DFT results

At the r²SCAN+rVV10 level, intermetallic LaYRu (space group I4mm) shows an ε″ (interband, 0.5 eV) of 55, an ε″ (interband, 0.75 eV) of 44, an ε″ (interband, 1 eV) of 47, an ε″ (interband, 1.25 eV) of 36, an ε″ (interband, 1.5 eV) of 28 and an ε″ (interband, 2 eV) of 20.
According to r2SCAN, hafnium titanium indium carbide (HfTi3In2C2) (space group P3m1) has an ε″ (interband, 0.5 eV) of 23, an ε″ (interband, 0.75 eV) of 30, an ε″ (interband, 1 eV) of 27, an ε″ (interband, 1.25 eV) of 18, an ε″ (interband, 1.5 eV) of 22 and an ε″ (interband, 2 eV) of 21.
At the r2SCAN level, La2CoZnN (space group P4/mmm) shows an ε″ (interband, 3 eV) of 7.9 and an ε″ (interband, 5 eV) of 6.1.
At the r2SCAN level, barium bismuth scandium oxide (Ba3Bi2ScO9) (space group P-3m1) shows an ε″ (interband, 0.5 eV) of 0.00, an ε″ (interband, 0.75 eV) of 0.00, an ε″ (interband, 1 eV) of 0.00, an ε″ (interband, 1.25 eV) of 0.21, an ε″ (interband, 1.5 eV) of 1.7 and an ε″ (interband, 2 eV) of 1.3.
At the r2SCAN level, intermetallic Sc4Ni2PdIn (space group R-3m) shows an ε″ (interband, 0.5 eV) of 108, an ε″ (interband, 0.75 eV) of 37, an ε″ (interband, 1 eV) of 16, an ε″ (interband, 1.25 eV) of 9.1, an ε″ (interband, 1.5 eV) of 6.6 and an ε″ (interband, 2 eV) of 11.
According to r2SCAN, Mn2WSi (space group P4/mmm) has an ε″ (interband, 0.5 eV) of 1.8, an ε″ (interband, 0.75 eV) of 10, an ε″ (interband, 1 eV) of 25, an ε″ (interband, 1.25 eV) of 37, an ε″ (interband, 1.5 eV) of 32 and an ε″ (interband, 2 eV) of 35.
According to r2SCAN, intermetallic Sc4PdInAl2 (space group R-3m) has an ε″ (interband, 3 eV) of 13 and an ε″ (interband, 5 eV) of 9.1.
According to r2SCAN, YScCSe (space group P-3m1) has an ε″ (interband, 0.5 eV) of 0.05, an ε″ (interband, 0.75 eV) of 4.6, an ε″ (interband, 1 eV) of 5.7, an ε″ (interband, 1.25 eV) of 4.4, an ε″ (interband, 1.5 eV) of 4.9 and an ε″ (interband, 2 eV) of 8.9.
At the r²SCAN+rVV10 level, SrBi (space group P63/mmc) shows an ε″ (interband, 0.5 eV) of 0.00, an ε″ (interband, 0.75 eV) of 0.04, an ε″ (interband, 1 eV) of 0.11, an ε″ (interband, 1.25 eV) of 0.15, an ε″ (interband, 1.5 eV) of 0.18 and an ε″ (interband, 2 eV) of 1.8.
According to r2SCAN, intermetallic Cu2Au2Bi (space group P4/mbm) has an ε″ (interband, 3 eV) of 13 and an ε″ (interband, 5 eV) of 6.2.
According to r2SCAN, Ba2Ru2Ge2C (space group C2/m) has an ε″ (interband, 0.5 eV) of 15, an ε″ (interband, 0.75 eV) of 19, an ε″ (interband, 1 eV) of 18, an ε″ (interband, 1.25 eV) of 13, an ε″ (interband, 1.5 eV) of 13 and an ε″ (interband, 2 eV) of 11.
At the r2SCAN level, intermetallic CaLaY2Ru (space group P4/mmm) shows an ε″ (interband, 3 eV) of 13 and an ε″ (interband, 5 eV) of 2.9.
At the r2SCAN level, intermetallic Mg4In3Ga2 (space group C2/m) shows an ε″ (interband, 0.5 eV) of 107, an ε″ (interband, 0.75 eV) of 90, an ε″ (interband, 1 eV) of 63, an ε″ (interband, 1.25 eV) of 51, an ε″ (interband, 1.5 eV) of 38 and an ε″ (interband, 2 eV) of 29.
According to r2SCAN, intermetallic Pd6ZnAl (space group P4/mmm) has an ε″ (interband, 0.5 eV) of 60, an ε″ (interband, 0.75 eV) of 44, an ε″ (interband, 1 eV) of 31, an ε″ (interband, 1.25 eV) of 20, an ε″ (interband, 1.5 eV) of 19 and an ε″ (interband, 2 eV) of 29.
At the r2SCAN level, Sc2CoAl4Ge2 (space group I4/mmm) shows an ε″ (interband, 0.5 eV) of 18, an ε″ (interband, 0.75 eV) of 23, an ε″ (interband, 1 eV) of 21, an ε″ (interband, 1.25 eV) of 25, an ε″ (interband, 1.5 eV) of 20 and an ε″ (interband, 2 eV) of 16.
At the r2SCAN level, barium copper gold arsenide (Ba2CuAu3As4) (space group P-4m2) shows an ε″ (interband, 0.5 eV) of 43, an ε″ (interband, 0.75 eV) of 26, an ε″ (interband, 1 eV) of 22, an ε″ (interband, 1.25 eV) of 12, an ε″ (interband, 1.5 eV) of 8.2 and an ε″ (interband, 2 eV) of 12.
According to r2SCAN, strontium palladium boride (SrPd3B) (space group Pm-3m) has an ε″ (interband, 0.5 eV) of 41, an ε″ (interband, 0.75 eV) of 26, an ε″ (interband, 1 eV) of 18, an ε″ (interband, 1.25 eV) of 14, an ε″ (interband, 1.5 eV) of 12 and an ε″ (interband, 2 eV) of 22.
According to r2SCAN, intermetallic Pt2Au2Zn3 (space group C2/m) has an ε″ (interband, 0.5 eV) of 38, an ε″ (interband, 0.75 eV) of 41, an ε″ (interband, 1 eV) of 24, an ε″ (interband, 1.25 eV) of 21, an ε″ (interband, 1.5 eV) of 15 and an ε″ (interband, 2 eV) of 15.
At the r2SCAN level, A15 V3Pd (space group Pm-3n) shows an ε″ (interband, 0.5 eV) of 127, an ε″ (interband, 0.75 eV) of 73, an ε″ (interband, 1 eV) of 58, an ε″ (interband, 1.25 eV) of 55, an ε″ (interband, 1.5 eV) of 50 and an ε″ (interband, 2 eV) of 35.
At the r2SCAN level, manganese gold germanide (MnAu6Ge) (space group I4/mmm) shows an ε″ (interband, 0.5 eV) of 74, an ε″ (interband, 0.75 eV) of 51, an ε″ (interband, 1 eV) of 44, an ε″ (interband, 1.25 eV) of 33, an ε″ (interband, 1.5 eV) of 22 and an ε″ (interband, 2 eV) of 15.
At the r2SCAN level, AgZn4Al5 (space group C2/m) shows an ε″ (interband, 0.5 eV) of 135, an ε″ (interband, 0.75 eV) of 50, an ε″ (interband, 1 eV) of 22, an ε″ (interband, 1.25 eV) of 13, an ε″ (interband, 1.5 eV) of 11 and an ε″ (interband, 2 eV) of 18.
At the r2SCAN level, intermetallic YMg4Ag (space group P-62m) shows an ε″ (interband, 0.5 eV) of 81, an ε″ (interband, 0.75 eV) of 61, an ε″ (interband, 1 eV) of 39, an ε″ (interband, 1.25 eV) of 30, an ε″ (interband, 1.5 eV) of 24 and an ε″ (interband, 2 eV) of 17.
According to r2SCAN, SrPd4Sn12 (space group Im-3) has an ε″ (interband, 0.5 eV) of 143, an ε″ (interband, 0.75 eV) of 88, an ε″ (interband, 1 eV) of 57, an ε″ (interband, 1.25 eV) of 43, an ε″ (interband, 1.5 eV) of 29 and an ε″ (interband, 2 eV) of 27.
According to r2SCAN, yttrium palladium arsenide (YPdAs2) (space group I4/mmm) has an ε″ (interband, 3 eV) of 11 and an ε″ (interband, 5 eV) of 6.6.